Computed values

At the BEEF-vdW level, VNbO4 in I41/a (remark: doubtful: it includes the strain energy of another functional's geometry) shows a formation energy per atom of -2.43 eV atom⁻¹.

According to HSE12s+SOC, a (110)-oriented film of InPt2Sc (thickness of about 7 Å, with substitution of the outermost In by Al) (remark: doubtful) has a density of electronic states g(E) within roughly 0.2 eV on either side of the Fermi level of 0.319 states/eV per atom.

At the r2SCAN+SOC level, the (100) surface of LaPtAuAl2 in P4/nmm (4.4 Å film) (remark: doubtful: it includes the strain energy of another functional's geometry) shows a surface energy of 1.21 J/m².

According to HSEsol, a (11-20)-oriented film of Rb3HCl2 (approximately 9 Å thick, {110} in cubic notation) has an E_vac − E_CBM of 0.80 eV.

According to PET-OMat-S (machine-learned potential), MnNbLaGe2 in I-4m2, No. 119 (remark: without LO-TO splitting) has a highest Γ-point phonon frequency of 239 cm-1.

At the SevenNet-0 (machine-learned potential) level, CuAuSi in F-43m, No. 216 (remark: without LO-TO splitting) shows a highest Γ-point phonon frequency of 235 cm-1.

According to r2SCAN, Zn substituting for Al (site 5 of 5) in Ni2Al9 in P21/c (1 in 36) has a ΔE_sub of 0.22 eV.

At the r2SCAN level, the (11-20) surface of Sn4CuCo in R-3m, No. 166 (slab thickness = 8.8 Å) shows a surface energy of 0.68 J/m².

At the HSE06 level, In4Rh6NbTi in I4/mmm, No. 139 shows a density of electronic states g(E) within roughly 0.4 eV on either side of the Fermi level of 0.390 states/eV per atom, a Voigt–Reuss–Hill shear modulus of 64.61 GPa, a Young's modulus E in the Hill approximation of 172.8 GPa, a Γ-point frequency of the computational cell's topmost phonon branch of 278.2 cm-1, a mixing enthalpy with respect to P4/mmm TiRh3In2 and P4/mmm NbRh3In2 of 10.02 meV/atom and a VRH Poisson's ratio of 0.337.

According to optB86b-vdW, a two-dimensional (2D) nanosheet of SnVS4 in Pmn21, No. 31 (2-layer) (remark: doubtful: the cells may differ in a second way, such as a distortion that only some of them made, so their differences needn't come from the stated change) has a workfunction of 6.21 eV.

According to OFR2, a neutral Ta vacancy in Ta3Pd in Pm-3n (32-atom cell, Pd-rich) (remark: doubtful: it includes the strain energy of another functional's geometry) has a defect formation enthalpy ΔHf of 2.35 eV.

According to HISS+SOC, the (110) surface of Ba2Se3 in I41md (10.7 Å film) has an ionisation energy of 5.48 eV.

At the r2SCAN+D3(BJ)-ATM level, the point defect Zr_{Au} (q = 0) in GaAuZr6 in Pm-3, No. 200 (32-atom supercell, referenced to the pure elements) shows a defect formation enthalpy ΔHf of 2.84 eV.

At the HSE06 level, the (100) surface of K4H3F in I4/mmm (5.5 Å film) shows an ionisation energy of 4.44 eV.

According to mTASK, the (001) surface of PbLaO2Cl in P21/m, No. 11 (slab thickness = 15.8 Å) has a calculated smallest direct gap of 4.782 eV.

According to HSE06, the point defect B_{Si} (next to 1 Ge and 3 Si) in Ge2Si3 in I41, No. 80 (on 1 of 24 sublattice sites) (remark: doubtful: it includes the strain energy of another functional's geometry) has a ΔE_sub of 1.12 eV.

At the r2SCAN+rVV10 level, the point defect Vac_{Hf} (q = 0) in Al3Co2RhHf3 in P31m, No. 157 (calculated in a cell of 27 atoms) shows a density of electronic states g(E) within roughly 0.4 eV on either side of the Fermi level of 0.657 states/eV per atom.

At the PBEsol level, Ga2Zn6Mg in Immm, No. 71 shows a density of electronic states g(E) within roughly 0.4 eV on either side of the Fermi level of 0.333 states/eV per atom.

According to r2SCAN, the point defect Vac_{Zn} (q = 0) in Ga4ZnIr in I4/mcm, No. 140 (24-atom supercell, referenced to the pure elements) has a defect formation enthalpy ΔHf of 0.88 eV.

According to rev-vdW-DF2, In2CaBa2Sb4 in C2/m, No. 12 has a density of electronic states g(E) within roughly 0.2 eV on either side of the Fermi level of 0.201 states/eV per atom.

At the BEEF-vdW level, the point defect Ti_{Mo} (q = 0) (next to 8 Mo) in Mo5Ta2Ti in I4/mmm, No. 139 (32-atom supercell, referenced to the pure elements) (remark: doubtful: it includes the strain energy of another functional's geometry) shows a defect formation enthalpy ΔHf of 0.07 eV.

At the LDA level, the point defect Vac_{K} (q = 0) in K2TeBr4I2 in I4/m, No. 87 (calculated in a cell of 36 atoms) (remark: doubtful) shows a net spin magnetisation per cell of 0.004 μ_B and a maximum spin magnetic moment on a single atom of 0.000 μ_B.

At the PBEsol level, the point defect Mg_{Zn} in AlZn in P4/mmm, No. 123 (on 1 of 16 sublattice sites) shows a ΔE_sub of 0.04 eV.

According to HSE06, the (110) surface of Cu3Ag7 in P4/mmm, No. 123 (slab thickness = 8.1 Å) has a density of electronic states g(E) within roughly 0.2 eV on either side of the Fermi level of 0.258 states/eV per atom.

According to r2SCAN, the point defect Ru_{Cu} in ilmenite-type VCuO3 in R-3, No. 148 (on 1 of 8 sublattice sites) has a calculated electronic gap between occupied and empty levels of 0.000 eV.

At the PBEsol level, the point defect Al_{Si} (site 4 of 4) in HfSi2C3 in P3m1, No. 156 (25% Al doping) (remark: doubtful) shows a net spin magnetisation per cell of 0.093 μ_B and a maximum spin magnetic moment on a single atom of 0.047 μ_B.

According to r2SCAN+D3(BJ), a two-dimensional (2D) nanosheet of SrI2 in R-3m, No. 166 (2-layer) has an ionisation energy of 7.05 eV.

According to optB88-vdW, the (110) surface of V2Ir3Zn in P4/mmm (7.9 Å film) has a density of electronic states g(E) within roughly 0.2 eV on either side of the Fermi level of 1.031 states/eV per atom.

According to r2SCAN+SOC, Pt2Ta in I4/mmm, No. 139 has a calculated VBM–CBM gap of 0.00 eV.

At the PBEsol level, the (11-20) surface of AlZnSbTe in R3m, No. 160 (slab thickness = 6.5 Å) shows an E_vac − E_CBM of 4.60 eV.

At the MS2 level, a neutral Rb vacancy in Rb2SiH5F in I4mm (36-atom cell) (remark: doubtful) shows a net spin magnetisation per cell of 0.025 μ_B and a maximum spin magnetic moment on a single atom of 0.019 μ_B.

According to HSE06, the point defect Nb_{Ta} (q = 0) in V2Nb3TaC3 in P3m1, No. 156 (36-atom supercell, referenced to the pure elements) (remark: doubtful: it includes the strain energy of another functional's geometry) has a defect formation enthalpy ΔHf of 0.18 eV.